When MnPd2Sn3 in P-4m2 is calculated with r²SCAN, the maximum local moment m_max is 4.28 Bohr magnetons, the net magnetization is 0.40 T, the magnitude of the spin polarization at the Fermi level is 5 % and the energy of the lowest non-ferromagnetic order relative to the ferromagnetic state is 6 meV per magnetic atom. We ran r²SCAN+U on CsCoMnO4 in #146 and found that its enthalpy of formation is -1.50 eV/atom. We ran GGA-PBE on LaSn in #221 and found that its net magnetic moment μ is 0.00 Bohr magnetons per atom. We ran isotropic Eliashberg theory in PBEsol on ThCr2Si2-type BaRh2As2 and found that its isotropic Eliashberg Tc is 0.7 K.